Simulation summary

monoclinic Ca3Hg2As3P (Cm, monoclinic) was studied in HSE06, where its density of electronic states g(E) within roughly 0.4 eV on either side of the Fermi level equals 0.047 states/eV per atom and its energy of mixing ΔE_mix (reference states: Ca3Hg2As4 and Ca3Hg2P4, both in space group C2/m) equals 7.582 meV/atom. Within r²SCAN, a neutral V_Hf center (site 1 of 2) in trigonal Hf3Ta2NbC6 (P-3m1, trigonal) (cell size N_atoms = 36) is found to have a density of electronic states g(E) within roughly 0.4 eV on either side of the Fermi level of 0.228 states/eV per atom. Within GAM, CaPt2ZnSi (P4/nmm) is found to have a density of electronic states g(E) within roughly 0.4 eV on either side of the Fermi level of 0.470 states/eV per atom. A Bi_Se center (site 3 of 7) in trigonal ordered ZrPtS0.5Se3.5 (P3m1, trigonal) (1 of 21 replaced) was studied in rVV10, where its density of electronic states g(E) within roughly 0.4 eV on either side of the Fermi level equals 0.284 states/eV per atom. Ti3SnO (Cmcm) was studied in rSCAN, where its density of electronic states g(E) within roughly 0.4 eV on either side of the Fermi level equals 0.754 states/eV per atom. Within LAK, a Hf_La center in tetragonal CaLa2Cu3 (P4/mmm, tetragonal) (1 of 8 replaced) is found to have a density of electronic states g(E) within roughly 0.4 eV on either side of the Fermi level of 0.725 states/eV per atom. A Mg_Au center in A15 V3Au (1 of 8 replaced) was studied in r²SCAN, where its density of electronic states g(E) within roughly 0.4 eV on either side of the Fermi level equals 1.255 states/eV per atom. A neutral V_Al center (site 4 of 4) in monoclinic MnAl5 (P2_1/m, monoclinic) (cell size N_atoms = 36) was studied in HSE06, where its density of electronic states g(E) within roughly 0.4 eV on either side of the Fermi level equals 0.317 states/eV per atom, its spin polarisation near the Fermi level equals -10.36 %, its cell spin magnetic moment equals 15.57 Bohr magnetons and its largest on-site spin moment equals 3.334 Bohr magnetons. Within r²SCAN, Ni substituting for Ir in Ir2Rh7 (P-31m) (1 in 6) is found to have a density of electronic states g(E) within roughly 0.4 eV on either side of the Fermi level of 1.285 states/eV per atom. An Ir_Ni center in tetragonal Pd6NiCu (P4/mmm, tetragonal) (1 of 4 replaced) was studied in r2SCAN+rVV10, where its density of electronic states g(E) within roughly 0.4 eV on either side of the Fermi level equals 1.087 states/eV per atom, its spin polarisation near the Fermi level equals -33.26 %, its cell spin magnetic moment equals 10.59 Bohr magnetons and its largest on-site spin moment equals 1.143 Bohr magnetons. Within HSE06, TaNi (P4/nmm) is found to have a density of electronic states g(E) within roughly 0.4 eV on either side of the Fermi level of 0.409 states/eV per atom, a modulus of rigidity (Hill average) of 96.94 GPa, an isotropic Young's modulus in the Voigt–Reuss–Hill (VRH) scheme of 254.9 GPa, an elastic stiffness constant C11 of 315.7 GPa, an elastic stiffness constant C12 of 198.8 GPa and an elastic stiffness constant C13 of 171.7 GPa. Within r2SCAN+SOC, In substituting for Pd (next to 4 Cu, 7 Pd and 3 Ti) in TiPd7Cu4 (P-3m1) (14.3% In) is found to have a density of electronic states g(E) within roughly 0.4 eV on either side of the Fermi level of 0.498 states/eV per atom. Al substituting for Zn in Mo3Zn (Pm-3n) (1 in 8) was studied in HSE06, where its density of electronic states g(E) within roughly 0.4 eV on either side of the Fermi level equals 0.459 states/eV per atom. cubic CaYRhPd (F-43m, cubic) was studied in OFR2, where its density of electronic states g(E) within roughly 0.4 eV on either side of the Fermi level equals 0.451 states/eV per atom. triclinic Fe4Pt4Ni5 (P-1, triclinic) was studied in HSE06, where its density of electronic states g(E) within roughly 0.4 eV on either side of the Fermi level equals 0.285 states/eV per atom, its spin polarisation near the Fermi level equals -27.74 % and its largest on-site spin moment equals 3.523 Bohr magnetons. Within r2SCAN+SOC, SrY2S3 (P-3m1) is found to have a density of electronic states g(E) within roughly 0.4 eV on either side of the Fermi level of 0.303 states/eV per atom. A neutral Ge vacancy (next to 3 C and 1 Si) in GeSi3C (Cm) (40-atom cell) was studied in r²SCAN, where its density of electronic states g(E) within roughly 0.4 eV on either side of the Fermi level equals 0.161 states/eV per atom. Y2ZnSb4 (P-4m2) was studied in SG4, where its density of electronic states g(E) within roughly 0.4 eV on either side of the Fermi level equals 0.304 states/eV per atom. orthorhombic ScZr7 (Immm, orthorhombic) was studied in HSE06, where its density of electronic states g(E) within roughly 0.4 eV on either side of the Fermi level equals 0.607 states/eV per atom. BaPd5 (P6/mmm) was studied in r2SCAN-L, where its density of electronic states g(E) within roughly 0.4 eV on either side of the Fermi level equals 0.867 states/eV per atom. A neutral V_Hf center in Hf2CSe MAX phase (cell size N_atoms = 32) was studied in r2SCAN+SOC, where its density of electronic states g(E) within roughly 0.4 eV on either side of the Fermi level equals 0.213 states/eV per atom. rhombohedral GaBSb2 (R3m, rhombohedral) was studied in r2SCAN+rVV10, where its density of electronic states g(E) within roughly 0.4 eV on either side of the Fermi level equals 0.063 states/eV per atom. Within HSE06, a neutral Ru_P center (9-fold site) in hexagonal YRu6P4 (P-6m2, hexagonal) (cell size N_atoms = 33) (remark: doubtful: the average over energy may be far from the value at the Fermi level itself, and can even change the other way) is found to have a density of electronic states g(E) within roughly 0.4 eV on either side of the Fermi level of 0.306 states/eV per atom. A Ti_Sc center (site 2 of 3) in monoclinic Sc5Ir6Sn (C2/m, monoclinic) (1 of 10 replaced) was studied in AM05, where its density of electronic states g(E) within roughly 0.4 eV on either side of the Fermi level equals 0.337 states/eV per atom.